DFT results

r2SCAN+rVV10 run on P21/m ZrTe3(001)/R-3m KDyS2(10-14) finished: shortest interfacial contact distance = 3.44 Å, interfacial dipole = 0.07 eV
r2SCAN+rVV10 run on P-3m1 PtSe2(0001)/R-3m AgScO2(01-12) finished: shortest interfacial contact distance = 2.93 Å, interfacial dipole = 0.17 eV
r2SCAN+rVV10 run on Pbcn V2C(010)/P63mc AlN(10-10) finished: shortest interfacial contact distance = 1.94 Å, interfacial dipole = 0.46 eV
r2SCAN+rVV10 run on P63/mmc C(0001)/P-3m1 CaMg2N2(10-11) finished: shortest interfacial contact distance = 2.82 Å, interfacial dipole = 0.90 eV
r2SCAN+rVV10 run on I-4 Ni3P(110)/Fm-3m MgO(100) finished: shortest interfacial contact distance = 2.17 Å, interfacial dipole = 2.26 eV
r2SCAN+rVV10 run on Im-3m Ta(110)/F-43m GaSb(110) finished: shortest interfacial contact distance = 2.64 Å, interfacial dipole = 0.69 eV
r2SCAN+rVV10 run on P6/mmm ThNi2(10-11)/R-3c LaAlO3(10-14) finished: shortest interfacial contact distance = 2.14 Å, interfacial dipole = -0.23 eV
r2SCAN+rVV10 run on Pm-3m NbIr3(111)/P-3m1 HfS2(0001) finished: shortest interfacial contact distance = 2.31 Å, interfacial dipole = 0.11 eV
r2SCAN+rVV10 run on P6/mmm YSi2(10-10)/Fm-3m NdN(100) finished: shortest interfacial contact distance = 1.76 Å, interfacial dipole = 1.76 eV
r2SCAN+rVV10 run on Fm-3m Co2MnSi(110)/P63/m Si3N4(10-10) finished: shortest interfacial contact distance = 2.06 Å, interfacial dipole = -0.69 eV
r2SCAN+rVV10 run on P4/mmm Sr2Nb5O9(001) on R-3m LiCoO2(10-14) finished: shortest interfacial contact distance = 2.04 Å, interfacial dipole = -0.72 eV
r2SCAN+rVV10 run on Pm-3m SmRh(111)/P63/mmc WS2(0001) finished: shortest interfacial contact distance = 2.34 Å, interfacial dipole = -0.69 eV